Calculations on planar-constrained hexagonal h-AlN with 33.3% of the cations replaced by Y (lattice-matched in plane to wurtzite (0001), biaxially strained by -1%, one SQS supercell (Al$_{32}$Y$_{16}$N$_{48}$)) with DFT-LDA (remark: not checked against measurements) yield a film energy relative to the wurtzite-type film of 365.4 meV per formula unit.
With r2SCAN meta-GGA, we obtain for an unsupported Ø 1.51 nm nanowire with [001] axial orientation, made of Si2 Ti1 in Cmcm (45 atoms/cell, cell formula Ti$_{15}$Si$_{30}$, 300 K, I ∥ wire axis) (remark: not checked against measurements; magnetic here, unlike the bulk, perhaps spuriously) a ballistic conductance G$_b$ of 5.20 G₀, a conductance per unit cross-section in the ballistic limit of 0.225 ×10¹⁵ S/m², a ballistic conductance per area normalized to the bulk value of 0.601, a conductivity ratio σ/σ$_{bulk}$ assuming equal, constant relaxation times of 0.329 and a percentage of ballistic conductance carried by majority-spin electrons of 50 %.
With r²SCAN-D4//ωB97X-D3(BJ), we obtain for the gas-phase protolysis SiH2I2 + CH3CH2OH → SiHI2OCH2CH3 + H2 (remark: the same calculation in ωB97M-V missed its lab check on activation energies) an enthalpy barrier at 298 K with respect to the free reactants on the singlet potential energy surface of 94.7 kJ mol⁻¹.
Calculations on a surface Zn atom (bonded to 3 F and O, and to Cl of the adsorbate; 1.3 Å below the adsorbate-free surface's top heavy atom) beside reacted AlMe2Cl (split into C2H6Al (on F, O and Zn) and Cl (on Zn)) on wurtzite ZnO(10$\bar{1}$0) bearing 11.9 F per nm² after fluorination (adsorbed at a surface density of 0.75 × 10¹⁴ per cm²) with r²SCAN on r²SCAN+rVV10 geometries (remark: the surface is metastable, as it has a lower form; other products may be lower) yield a net Bader charge of the zinc atom in the ground state of 1.39 e and a Bader charge on core-ionised Zn, counting the hole's positive charge of 1.98 e.
Calculations on the reaction Co(acac)3* → Co(CH3C(O)CC(CH3)O)(acac)2* + H* on Co/Si-terminated CoSi2(110) (acac: acetylacetonate) with harmonic transition-state theory on optB88-vdW//rev-vdW-DF2 (remark: the same calculation in rev-vdW-DF2 missed its lab check on barriers) yield a log10(k$_1$/s⁻¹), forward step, T = 200 °C of 5.8, a log10(k$_1$/s⁻¹), forward step, T = 300 °C of 7.1, a log10(k$_1$/s⁻¹), forward step, T = 400 °C of 8.0, a base-10 logarithm of the per-site reverse rate constant in s⁻¹ at 300 °C and unit coverages of -3.7 and a base-10 logarithm of the reactive sticking coefficient at 300 °C of 0.0.
With rev-vdW-DF2, we obtain for interstitial N in the W(110) subsurface (weakest-bound of 6 N_ads per cell (10.5 nm⁻²) taken to its lowest-energy N_sub site ≤ 2.15 Å deep, the rest remaining N_ads) a vertical offset of N above the highest atoms of the clean substrate of -0.92 angstrom, a distance from the nitrogen atom to its nearest tungsten neighbor of 1.98 angstrom, a distance between N and its nearest N neighbour in the adsorbed layer of 2.78 angstrom and a Bader charge of the nitrogen atom of -1.52 e.
With r²SCAN+rVV10, we obtain for an isolated H atom adsorbed on the basal plane of single-layer 1T-PtS$_2$ a minimum adatom–S distance in the ground-state adsorption geometry of 1.37 angstrom, an adatom height at the lowest-energy site, relative to the outermost atom of the clean surface of 1.13 angstrom, a net atomic charge from Bader analysis at the most stable site of 0.02 e and an absolute Hirshfeld spin moment of the adatom at its most stable site of 0.02 Bohr magnetons.
With rev-vdW-DF2 with HSE06 band edges, we obtain for scandium on the hafnium site in Hf1 O4 Si1 in I4$_1$/amd (atoms exchanged with reservoirs of the pure elements) (remark: not checked against measurements) an energy of defect formation with the Fermi level at the gap centre of 0.55 eV and a favoured charge state with the Fermi energy at the middle of the band gap of -1 e.
Calculations on a C atom (in a molecule with no bond to the surface; bonded to N and 2 C; C-N 1.37 Å, C-C 1.40 to 1.41 Å) of intact adsorbed benzotriazole on Si(100)-(2×1) with every dimer capped by one OH and one H, the OH groups aligned on one side of the row (adsorbed at a surface density of 0.85 × 10¹⁴ per cm²) with r²SCAN ΔSCF on r²SCAN+rVV10 geometries (remark: not checked against measurements; the surface is metastable, as it has a lower form) yield a core-level C 1s binding-energy shift (relative to C bonded to N and 2 C in gaseous benzotriazole, 1.38, 1.40 and 1.41 Å from its heavy neighbours) of -0.44 eV, an initial-state part of the C 1s shift (relative to C bonded to N and 2 C in gaseous benzotriazole, 1.38, 1.40 and 1.41 Å from its heavy neighbours) of 0.75 eV and a final-state (screening) part of the C 1s shift (relative to C bonded to N and 2 C in gaseous benzotriazole, 1.38, 1.40 and 1.41 Å from its heavy neighbours) of -1.19 eV.
With rev-vdW-DF2//r²SCAN+rVV10, we obtain for the ligand transfer F* + Zn(acac)2 → acac* + ZnF(acac), which hands acac to a top La atom (originally bonded to 9 F) on LaF3(0001) (1.33 nm² cell) (remark: not checked against measurements) an E$_{ads}$ of the reactant prior to reaction (more negative = stronger binding) of -1.56 eV, a ΔE$_r$ from isolated reactants to desorbed products of 0.72 eV, an energy change from the separated reactants to the products as adsorbed, desorption not included of -0.77 eV, an E$_{des}$(product) of 1.49 eV and a ΔE$_r$ between separated reactants and separated products, surface in its lowest-lying structure found of 0.47 eV.
With a mean-field microkinetic model on rev-vdW-DF2 (worse than guessing on published processes), we obtain for thermal ALD of Mo2N on Mo/N-terminated β-Mo2N(001) from Mo(N(CH3)2)4, then NH3 (doses: 10 Pa for 2 s then 100 Pa for 10 s, with 5 s purges) (remark: this model missed its lab check; the model lacks some of a nitride's states, so a lack of growth may be false; the model has no sink for the precursor's carbon, so any that stays limits growth; saturation is unsure, as dense layers rebuild the surface; no growth of Mo2N, with solid C favoured; that may be false, as this functional puts deposition too far uphill) a net Mo atom uptake per ALD cycle at 400 °C of 0.13 atoms/nm² and a net N atom uptake per ALD cycle at 400 °C of 0.13 atoms/nm².
Calculations on the transition state for diffusion of O into the Ru/Si-terminated CsCl-type RuSi(110) surface (the most weakly bound atom of an adsorbed layer of 9.6 O atoms/nm² (7 per cell), with the others left on the surface, between its most stable site on the surface and that up to 2.15 Å deep) with rev-vdW-DF2 (remark: the layer reconstructs the surface, and other reconstructions may be lower; a whole plane shifted sideways, so it may depend on the slab's size; rough, as the saddle is mainly a motion of other atoms; the saddle leads to a state with another adatom moved) yield a lower frequency of the two O modes orthogonal to the reaction coordinate in a rigid host of 328 cm⁻¹ and a wavenumber ν̃ of the higher of two localised O modes across the path in a static lattice of 491 cm⁻¹.
Calculations on the reaction O-H* + O-Ti(OEt)3* → (O)2Ti(OEt)2* + EtOH (later ligand exchange; following O-H* + Ti(OEt)4 → O-Ti(OEt)3* + EtOH; the grafted Ti is bonded to one O of the surface) on non-crystalline SiO$_2$ bearing 4.1 surface OH groups per nm² (simulation box cross-sectional area: 1.45 nm2) with HSE06-D3(BJ)//r²SCAN+rVV10 with a CCSD(T) cluster correction (remark: not checked against measurements; may be largely strain; one patch of a glass that a learned potential made) yield a ΔE$_{rxn}$ (to separated products) of 1.16 eV, a surface reaction energy before desorption of the gaseous product of 0.10 eV and a ΔE$_{des}$ (gaseous product) of 1.06 eV.
Calculations on an O atom (bonded to H and C, and to Hf of the surface; donating an H bond to O) of intact adsorbed hexafluoroacetylacetone (enol) on clean (001)-oriented monoclinic HfO$_2$ surface (adsorbed at a surface density of 0.95 × 10¹⁴ per cm²) with PBEsol ΔSCF on r²SCAN+rVV10 geometries (remark: not checked against measurements; the surface is metastable, as it has a lower form; at best metastable, as a reacted form is lower; a bond of the surface opens) yield an O 1s CLS relative to the O bonded to H and C in gas-phase hexafluoroacetylacetone (Hhfac) of -1.95 eV.
With r²SCAN on HSE06 geometries, we obtain for cobalt on the titanium site in tetragonal SrTiO$_3$ in I4/mcm (charge 0, spin 1/2, about C1 symmetry, nucleus: Sr with 12 O at 2.68 to 2.83 Å, 3.33 Å from the atom with the most spin) (remark: some of the distortion may be the host's own) a C$_Q$(⁸⁷Sr) of -4.47 MHz and a local spin population from Voronoi analysis of 0.002 electrons.
With RPBE on rescaled r²SCAN geometries, we obtain for a free-standing 0.6 nm diameter [010] nanowire of Cu3Al in Pmmn (with the a axis shorter than b, 12 atoms per repeat, as Al3Cu9) (remark: not checked against measurements; partly reconstructed from the ideal cut) a formation energy per atom relative to the parent bulk crystal at 0 K of 0.680 eV per atom and an excess energy per unit nominal surface area at 0 K of 1.29 J/m2.
With r2SCAN meta-GGA, we obtain for an O atom (bonded to 3 Ga; 3.05 Å from the defect) at an O vacancy (charge 0; the missing O was bonded to 3 Ga; nearest metals Ga at 1.7 Å, Ga at 2.2 Å, Ga at 2.2 Å, Ga at 3.4 Å and Ga at 3.5 Å) in amorphous In-Ga oxide (In:Ga = 1:5) (remark: such values missed their lab check; a learned potential made the glass; includes a lasting rearrangement of the glass) a ¹⁷O QCC (C_Q) of 4.97 MHz and a η$_Q$ of 0.55.
Calculations on a C atom (in C5HF6O2; bonded to H and 2 C) of reacted hexafluoroacetylacetone (enol) (split into C5HF6O2 (on Cu) and H (on O)) on bare Cu2O(111) (coverage 0.81 per nm²) with r²SCAN on r²SCAN+rVV10 geometries (remark: another termination may be more stable; the surface is metastable, as it has a lower form; includes a rearrangement of the slab; other products may be lower) yield a net Bader charge of the carbon atom in the ground state of 0.06 e.
With r²SCAN+rVV10, we obtain for a 6-atom Mn cluster on bare cubic TaN(100), distorted (lowest form found, unreacted with the surface) (remark: this method missed its lab check; a larger cell may hold a lower, longer shape; rests on an intact structure that is metastable against reacting with the surface; the slab's magnetism may be an artefact; a soft, vacancy-free slab, unlike the real crystal) an energy released per atom when isolated adatoms aggregate into the cluster (positive if exothermic) of 0.69 eV.
Calculations on the reaction CH3* → CH2* + H* on Si-terminated tetragonal WSi2(112) precovered with 4.8 CH3 per nm² (1.24 nm² cell) with optB88-vdW//rev-vdW-DF2 (remark: not checked against measurements) yield a ΔE$_r$ (each adsorbed species calculated separately) of -0.21 eV.
With r2SCAN meta-GGA, we obtain for a Ga atom (neighbours O at 1.83, 1.84, 1.85 and 1.85 Å; nearest metal Zn at 2.90 Å; 2.33 Å from the defect) at an O vacancy (charge +2; the missing O was bonded to 1 In, 2 Ga and 1 Zn; nearest metals In at 2.0 Å, Ga at 2.3 Å, Zn at 2.4 Å, Ga at 2.4 Å and In at 2.7 Å) in amorphous In-Ga-Zn oxide (In:Ga:Zn = 1:3:2) (remark: such values missed their lab check; a learned potential made the glass; includes a lasting rearrangement of the glass; the sign means little, as η is near 1) a ⁷¹Ga quadrupole coupling constant (C_Q) of -7.4 MHz and a η$_Q$ of 0.95.
Calculations on a neutral Al atom on C's site in bare diamond(001)-2×1 (slab model with a 1.01 nm² lateral cell) with rev-vdW-DF2//r²SCAN+rVV10 (remark: r2SCAN+rVV10 missed its lab check; a structure isn't fully relaxed; includes a rearrangement of the surface; its electronic state is in doubt; the dopant has lost some of that site's bonds) yield a ΔE(9→2), negative when favorable of -4.61 eV.
With G0W0@ωB97X-D3(BJ)//ωB97X-D3(BJ), we obtain for gaseous Co(SiCl3)(CO) (name: carbonyl(trichlorosilyl)cobalt) (remark: not checked against measurements) an ionization energy of occupied level 13, counted from the highest, degenerate levels grouped of 13.7 eV, an ionization energy of occupied level 14, counted from the highest, degenerate levels grouped of 16.6 eV, an ionization energy of occupied level 15, counted from the highest, degenerate levels grouped of 16.7 eV, an ionization energy of occupied level 16, counted from the highest, degenerate levels grouped of 17.1 eV, an ionization energy of occupied level 17, counted from the highest, degenerate levels grouped of 17.3 eV and an ionization energy of occupied level 18, counted from the highest, degenerate levels grouped of 17.7 eV.
Calculations on the gas-phase abstraction WH2Cp2 + CF3 → WHCp2 + CHF3 with ωB97M-V//ωB97X-D3(BJ) yield a κ$_{Eck}$ at 100 °C for the highest-lying TS of 1, a κ$_{Eck}$ at 200 °C for the highest-lying TS of 1, a κ$_{Eck}$ at 300 °C for the highest-lying TS of 1 and a κ$_{Eck}$ at 400 °C for the highest-lying TS of 1.